Mo(110) bearing 0.9 terrace F per nm², etch step *MoOF2 + *F → MoOF3(g) (the Mo is an adatom, and takes F from the terrace), 1.12 nm² cell / r²SCAN+rVV10 / Bader charge of the reacting F atom at the transition state -0.73 e